r²SCAN with spin–orbit coupling predicts that NaO₆RuSr₃ (R3̄c, rhombohedral) has a magnetic anisotropy constant of -0.10 MJ/m³ and a magnetic anisotropy energy of -0.098 meV per magnetic atom.
r2SCAN gives Sc4NS (C2/m) a unscreened plasma energy of free electrons of 1.63 eV, a least unscreened plasma energy over polarisations of 0.64 eV, a lowest plasmon of 14.24 eV, a plasmonic quality −ε1/ε2 at 633 nm of 0.13, a sunlight absorbed by an opaque piece of 50 % and a daylight through a 10 nm film of 39 %.
r²SCAN with spin–orbit coupling predicts that CsRb3Tl2Br6 (C2/m) has a r2SCAN gap with the coupling of 3.80 eV.
r2SCAN gives As₂CaNiRu (I4̄m2, tetragonal) a width of hyperbolic range of 0.00 eV and a mean interband ε2 from 800 to 2500 nm of 31.
r2SCAN gives Ca₂Ge₄Pd₃Zn (P4̄m2, tetragonal) an elastic constant (C11) of 129 GPa, an elastic constant (C12) of 54.3 GPa, an elastic constant (C13) of 86.7 GPa, an elastic constant (C33) of 135 GPa, an elastic constant (C44) of 30.0 GPa and an elastic constant (C66) of 21.3 GPa.
r²SCAN+U gives MnO₆Sr₂Ti (P4/mmm, tetragonal) a nearest neighbours (Mn–O) of 1.88 Å, a nearest neighbours (Ti–O) of 1.93 Å and a nearest neighbours (Sr–O) of 2.69 Å.
r²SCAN+rVV10 predicts that As₂SbTe₃Y₆ (C2/m, monoclinic) has a nearest neighbours (Y–As) of 2.84 Å, a nearest neighbours (Y–Sb) of 3.00 Å and a nearest neighbours (Y–Te) of 3.06 Å.
r2SCAN predicts that BaLa2Ga6 (P6/mmm) has a bulk modulus of 61 GPa.